MACE-MPA-0 (machine-learned potential) gives ordered PbGe0.5Si0.5O4 (space group Pm) a formation enthalpy of -1.50 eV per atom.
DFT (PBE) predicts that Y3GaN4 (space group P3m1) (at 16 GPa) has an a-axis lattice constant of 3.805 Å, a lattice constant c of 9.255 Å, a ρ of 5.617 g cm⁻³, an average nearest-neighbor distance of 2.197 Å, a shortest Ga nearest-neighbour distance of 2.197 Å and a longest Ga–neighbour distance in the first coordination sphere of 2.197 Å.
DFT (PBEsol) gives PtTa4C4Sn (space group P3m1) (at 1.5 GPa) an electronic density of states near the Fermi level (within about 0.2 eV) of 0.583 states/eV per atom.
Stillinger-Weber (force field) predicts that zinc telluride (ZnTe) (space group F-43m) (-4.5% uniaxial strain along [110], other dimensions held) has an elastic strain energy of 16.74 meV/atom and a uniaxial stress (tension positive) of -4.954 GPa.